DFT results

Task: estimate the MACE-MPA-0 (machine-learned potential) result for rhombohedral SrNiAuZn (R3m) (fixed SrNiCuZn cell) (remark: without LO-TO splitting).
Answer: maximum zone-center phonon frequency (no LO-TO splitting) 222 1/cm

Task: estimate the DFT-PBEsol result for orthorhombic In₃Al₂As₂P₃ (Imm2) (remark: without LO-TO splitting).
Answer: maximum zone-center phonon frequency (no LO-TO splitting) 407 1/cm

Q: What does DFT-r2SCAN give for monoclinic BaCa₃MgTe₅ (Cm) (remark: without LO-TO splitting)?
A: The maximum zone-center phonon frequency (no LO-TO splitting) is 205 1/cm.

Task: estimate the SOGGA result for AlB2-type zirconium diboride (remark: without LO-TO splitting).
Answer: maximum zone-center phonon frequency (no LO-TO splitting) 802 1/cm

Q: What does DFT-r2SCAN give for trigonal cesium hexachlorozirconate (Cs₂ZrCl₆) (P-3m1) (uniaxial strain ε = +1.5% along [1-100]) (remark: without LO-TO splitting)?
A: The maximum zone-center phonon frequency (no LO-TO splitting) is 319 1/cm.

Q: What does LDA+U give for trigonal Na₂TeF₆ (P-31m) (remark: without LO-TO splitting)?
A: The maximum zone-center phonon frequency (no LO-TO splitting) is 516 1/cm.

Task: estimate the SevenNet-l3i5 (machine-learned potential) result for L1₂-ordered Pt₃Ag (under biaxial strain of +0.8% in the (001) plane) (remark: without LO-TO splitting).
Answer: maximum zone-center phonon frequency (no LO-TO splitting) 173 1/cm

Q: What does DFT-PBEsol give for triclinic Na₂HgBr₂I₂ (P1) (remark: without LO-TO splitting)?
A: The maximum zone-center phonon frequency (no LO-TO splitting) is 175 1/cm.

Q: What does DFT-HSE06 give for hexagonal SrCo₃Ga₂ (P6/mmm) (fixed SrIr₃Ga₂ cell) (remark: doubtful; without LO-TO splitting)?
A: The maximum zone-center phonon frequency (no LO-TO splitting) is 249 1/cm.

Q: What does SevenNet-l3i5 (machine-learned potential) give for hexagonal CaAuBi (P6₃mc) (fixed CaAuSb cell) (remark: without LO-TO splitting)?
A: The maximum zone-center phonon frequency (no LO-TO splitting) is 155 1/cm.

Q: What does PET-OMat-S (machine-learned potential) give for trigonal In₂Ga₄P₃Sb₃ (P3m1) (remark: without LO-TO splitting)?
A: The maximum zone-center phonon frequency (no LO-TO splitting) is 331 1/cm.

Task: estimate the DFT-r2SCAN result for rhombohedral aluminum monoxycarbide (Al₂CO) (R-3m) (3 GPa) (remark: without LO-TO splitting).
Answer: maximum zone-center phonon frequency (no LO-TO splitting) 804 1/cm

Task: estimate the DFT-r2SCAN result for In2PdNi (P4/mmm) (+2.25% shear strain between [001] and [100]) (remark: without LO-TO splitting).
Answer: maximum zone-center phonon frequency (no LO-TO splitting) 193 1/cm

Q: What does r²SCAN+D3(BJ) give for monoclinic BiInSb₂S₆ (Cm) (remark: without LO-TO splitting)?
A: The maximum zone-center phonon frequency (no LO-TO splitting) is 302 1/cm.

Q: What does r²SCAN+D3(BJ) give for monoclinic Sn₃TeS₃Se₂ (Cm) (remark: without LO-TO splitting)?
A: The maximum zone-center phonon frequency (no LO-TO splitting) is 308 1/cm.

Q: What does DFT-PBEsol give for orthorhombic Y₅SbBi₄ (Immm) (remark: without LO-TO splitting)?
A: The maximum zone-center phonon frequency (no LO-TO splitting) is 164 1/cm.